rev-vdW-DF2 predicts that the band of the rock of CH3 bonded to C (mixed with the twist of CH2 bonded to C and two Rh; scissor of CH2 bonded to C and two Rh; the highest in wavenumber of 3 such; one mode per cell) at the reacting site before the step Et* + H* → C2H6 (earlier: C2H6 dissociates at a bond to H) on bare Rh(111) surface (simulation cell of 1.0 nm²) (remark: not checked against measurements) has an infrared intensity (per cell, field normal to the surface) of 0.3 km/mol.